Al₈SbAs₇ (F4̄3m), Ta-on-Al substitution, an ordered alloy, on the 16e site with 4 As neighbours at a mean 2.48 Å, with the pure elements as reservoirs; r2SCAN with HSE06 band edges (remark: not checked against measurements); formation energy with Fermi level in mid gap: 2.66 eV; most stable charge with Fermi level in mid gap: 0.00 e
rhombohedral Bi2Te3 (R-3m), Sb on Te's site, on the 6c site with 3 Bi + 2 Te neighbours at a mean 3.36 Å, with the pure elements as reservoirs; rev-vdW-DF2 with HSE06 band edges (remark: not checked against measurements); formation energy with Fermi level in mid gap: 0.65 eV; most stable charge with Fermi level in mid gap: -1 e
alpha-antimony telluride, Er-on-Sb substitution, with the pure elements as reservoirs; rev-vdW-DF2 with HSE06 band edges (remark: an unsure finite-size correction; the guest's 4f shell is frozen; not checked against measurements); formation energy with Fermi level in mid gap: -2.91 eV; most stable charge with Fermi level in mid gap: 0.00 e
InAlP₂ (P4̄m2), Ta interstitial defect, with the pure elements as reservoirs; r2SCAN with HSE06 band edges (remark: a lower state may be missing; not checked against measurements); formation energy with Fermi level in mid gap: 3.85 eV; most stable charge with Fermi level in mid gap: 1 e